low quartz (silicon(IV) oxide), Al substituting for Si next to Al substituting for Si, energetically preferred configuration in each charge state
functional: DFT (r2SCAN)
remark: the supercell may bias an open shell's anisotropy; not checked against measurements
lowest of the three principal elastic dipole components, charge -1, Fermi level pinned to the VBM (positive = lattice dilation): 0.4 eV
middle of the three eigenvalues of the elastic dipole P, charge state q = -1, Fermi level pinned at the VBM, P > 0 for expansion: 4.7 eV
P1 in the -1 charge state for EF = Ev (elastic dipole principal values ordered P1 ≥ P2 ≥ P3, positive for dilatation of the crystal): 7.2 eV

InP (indium monophosphide) in No. 216, P PKA, PKA bonded to 4 In, 144-atom supercell, T = 0 K, recoil about 3° off [100] and 52° from the direction to a bonded neighbor, impact parameter 1.9 Å with the In atom 4.5 Å ahead, single trajectory at a PKA energy of 10.9 eV
functional: DFT (r2SCAN)
remark: not checked against measurements
stored energy of the relaxed damage: 5.86 eV

fluorinated monoclinic HfO₂(1̄11) surface at a F coverage of 18.3 nm⁻², reaction Hf(acac)4* → Hf vacancy + Hf(acac)4(g) at a top Hf atom (originally bonded to 6 F; already out on the surface, 6.3 Å from its lattice site), for a reconstructed variant of the surface, lateral cell area 1.31 nm²
functional: ωB97M-V//r2SCAN+rVV10
remark: not checked against measurements; a state may be metastable; crowded by its periodic images; the surface has many rebuilt forms, and lower ones may exist; the surface is metastable, as it has a lower form
etch product desorption energy: 3.91 eV

*IrH(CO)₄ → *Ir(CO)₄ + *H on Ir(111) predosed with oxygen to 7.8 atoms nm⁻², slab cell with a surface area of 1.03 nm²
functional: optB88-vdW//rev-vdW-DF2
remark: the same calculation in rev-vdW-DF2 missed its lab check on clean surfaces' barriers; the layer rearranges into a higher form than its reference, and a lower one may exist
TS energy vs. gas-phase reactant: -0.96 eV

amorphous oxide of In and Zn in the atomic ratio 1:5, Zn atom (bonded to 4 O at 1.86 to 2.04 Å), quenched structure 5, no defects
functional: DFT (r2SCAN)
remark: such values missed their lab check; a learned potential made the glass
C_Q (e²qQ/h) of ⁶⁷Zn: -26.2 MHz
electric field gradient asymmetry parameter: 0.21

first TS of aqueous Si–C bond scission in the low-k OSG cluster model Si(OH)₃–CH₃ by the OH⁻ anion, 1 further explicit water, etchant at 1 mol/L, associative path; at this point: Si-O forms and H transfer
functional: ωB97M-V/SMD//B3LYP-D4
Si-C Wiberg bond order (bond to the leaving group): 0.77
net atomic charge of the silicon centre from intrinsic atomic orbitals: 1.80 e
IAO charge q(C) of the leaving atom: -0.93 e
Si-O Wiberg bond order (forming bond): 0.23

GaP (gallium monophosphide), O substituting for P next to an interstitial H atom, in the q = 0 charge state
functional: DFT (r2SCAN)
remark: such values missed their lab check, which had only other elements; one k-point can split like atoms by about 0.3 eV
Ga 2p XPS binding energy shift from the pristine host (initial-state approximation, one atom 6.0 Å away from the defect center): -0.16 eV

GaN (gallium mononitride), Mn substituting for Ga next to an interstitial F atom, charge +1, spin 1, about Cs symmetry, nucleus: Ga with 4 N at 1.93 to 2.02 Å, 3.23 Å from the atom with the most spin
functional: hybrid DFT (HSE06)
remark: may be spin-contaminated
CQ(⁶⁹Ga): 20.5 MHz
asymmetry parameter η: 0.02
∫(ρ↑ − ρ↓) dV over the atom's Voronoi cell: 0.008 electrons
s-projected spin magnetization within the atom's PAW sphere: 0.003 electrons
p-orbital spin population in the atom's PAW sphere: 0.006 electrons

the reaction CH3CH2OH* → CH2CH2OH* + H* on Ru(0001) precovered with 1.3 dmpd per nm², 1.59 nm² cell, dmpd: 2,4-dimethylpentadienyl
functional: harmonic transition-state theory on optB88-vdW//rev-vdW-DF2
remark: the same calculation in rev-vdW-DF2 missed its lab check on clean surfaces' barriers; any barrier to entering the layer is left out
log10 of the reactive sticking probability at 300 °C, assuming no blocking by the layer: -3.6

α-Al2O3 in R-3c, C on Al's site next to Ge on Al's site, charge -1, spin 1/2, about C3 symmetry, nucleus: O with 4 Al at 1.84 to 1.98 Å, 4.13 Å from the atom with the most spin, mean of 3 alike
functional: r2SCAN on HSE06 geometries
remark: this charge is never the stable one
¹⁷O quadrupolar coupling constant CQ: 2.20 MHz
∫(ρ↑ − ρ↓) dV over the atom's Voronoi cell: 0.004 electrons

the aqueous cleavage of the Y-O bond of Y(OH)2(H2O)-OY(OH)2(H2O) (a cluster model of Y2O3) by OH⁻, 3 further explicit waters, etchant at 1 mol/L, hydrolysis
functional: ωB97M-V/C-PCM//B3LYP-D4
remark: this method missed its lab check; includes the metal's uptake of water; the metal may hold too few waters; forms with a further bridge, which can be much lower, were left out
ΔG of the product complex vs. separated reactants (25 °C): -96.2 kJ mol⁻¹

zinc-blende-type AlN alloyed with Sr and Ti at cation fractions of 12.5% and 12.5%, respectively, cell and ions relaxed to zero stress, single Al₃₆Sr₆Ti₆N₄₈ SQS cell
functional: DFT (r2SCAN)
remark: not checked against measurements
ΔE relative to wurtzite: 63.5 meV per formula unit

bare Rh(111) substrate, ordered monolayer of C6H6O (R-OH → RO* + ½ H2, R = phenyl), 4.6 molecules/nm², 2 per cell
functional: r2SCAN+rVV10 on rev-vdW-DF2 geometries
remark: this kind of calculation missed its lab check; such changes were mostly too negative
work-function modification Δϕ due to the coating: -1.33 eV

GaF3(01-12) with one added GaF3 unit, ligand transfer F* + SiCl2(CH3)2 → Cl* + SiFCl(CH3)2, which hands Cl to the added Ga atom (originally bonded to 6 F), 2.01 nm² cell
functional: rev-vdW-DF2//r2SCAN+rVV10
remark: not checked against measurements; the product has a lower form
reaction energy from the separated reactants to the separated products: -0.50 eV

pristine AlN(101̄0) surface, etch step *AlCl2 + Cl2(g) → *AlCl2-Cl + Cl (on 1 Al and 1 N), where Cl is shared with Al (Cl2 splitting its Cl-Cl bond; once the site has reacted with 2 Cl2), 0.93 nm² slab cell
functional: r2SCAN+rVV10
remark: not checked against measurements; a barrierless path may exist; a higher saddle may lie on the way; a lower path may exist; the saddle covers only a later part of the step
activation barrier from the start of the path: 0.13 eV
ETS − E_separated reactants: -3.19 eV

4H-carborundum, Mg substituting for Si next to Ti substituting for Si, first defect on the hexagonal (h) and second on the cubic (k) Si site, net magnetic moment 3 μB when the charge is +1 and 2 μB when it is 0
functional: DD-r2SCAN
remark: the spin is unsure; the pair isn't bound at some charges
total mass-weighted distortion ΔQ (+1/0): 0.81 amu^½ Å
largest atom displacement on changing charge state, +1/0: 0.09 Å

pristine β-Ga₂O₃(010), C atom (bonded to O and Mo, and to O of the surface) of intact adsorbed Mo(CO)6, adsorbed at a surface density of 0.73 × 10¹⁴ per cm²
functional: r2SCAN on r2SCAN+rVV10 geometries
remark: the surface is metastable, as it has a lower form; less sure, as electrons probably drifted into a level that the hole pulls down
final-state Bader charge of C, including the core-hole charge: 0.35 e
core-hole-induced increase in the adsorbate's Bader electron count (overestimates CT): 0.80

hydroxylated monoclinic HfO2(-111), with 2.3 terminal OH and 2.3 bridging OH per nm², reaction O-H* + SiH2Me2 → O-SiHMe2* + H2 (first ligand exchange), 1.31 nm² cell
functional: r2SCAN+rVV10
remark: other bonds change too; charges from the smooth valence density
transition-state Bader charge of the reacting silicon atom: 2.82 e

aqueous etch step in which water breaks the Ge-O bond of Ge(OH)₃-OSiH₃ (cluster model for SiGe oxide), 2 additional explicit water molecules, pure water, associative mechanism
functional: PBE0-D3(BJ)/SMD//B3LYP-D4
remark: this method missed its lab check
largest free energy barrier at 25 °C measured from the reactants or any preceding minimum: 57.1 kJ mol⁻¹
common logarithm of the transition-state theory (TST) rate per bond per second in pure water at 25 °C: 2.8

gas-phase reaction HfCpCl3 → HfCl3 + Cp
functional: PBE0-D3(BJ)
remark: not checked against measurements
entropy change of the reaction at 298 K and 1 bar: 191 J/(mol K)

amorphous In-Ga-Zn oxide (In:Ga:Zn = 4:1:1), In atom (bonded to 6 O at 2.06 to 2.54 Å), defect-free, quenched sample 5
functional: HSE06 on r2SCAN geometries
remark: such values missed their lab check, which had only other elements; a learned potential made the glass
indium-115 quadrupolar coupling C_Q: -194 MHz

the gas-phase abstraction Cu(P(CH3)3)(acac) + NH2 → Cu(P(CH2)(CH3)2)(acac) + NH3, acac: acetylacetonate
functional: ωB97M-V//ωB97X-D3(BJ)
remark: this method missed its lab check on activation energies
298 K activation enthalpy for the doublet channel measured from the separated-reactant asymptote: -19.2 kJ mol⁻¹

bixbyite indium sesquioxide in No. 206, Zn substituting for In next to an In vacancy defect, on In bonded to 6 O at 2.18 Å on average and In bonded to 6 O at 2.19 Å on average, magnetization 0 μB per cell at charge -2 and 1 μB per cell at charge -3, not the lowest-energy form at charge -2
functional: DFT (r2SCAN)
remark: one charge is never the lowest (negative U); a lower electronic state was found; the pair isn't bound at some charges; one vibration describes it poorly; such values missed their lab check
Huang-Rhys parameter for charge state -2, from the relaxed geometry of charge state -3: 20
ħΩ (charge -2, -2/-3 configuration coordinate): 50 meV
ħΩ (charge -3, -2/-3 configuration coordinate): 29 meV

subsurface interstitial B under the W(100) surface, 1.2 B atoms/nm², most stable site 2.15 to 4.3 Å deep
functional: r2SCAN+rVV10 on rescaled rev-vdW-DF2 geometries
remark: the same calculation in rev-vdW-DF2 missed its lab check on pure metals
absorption energy of B relative to BH₃(g) − 3/2 H₂(g) (negative = exothermic): 0.91 eV
energy relative to adsorbed B: 3.36 eV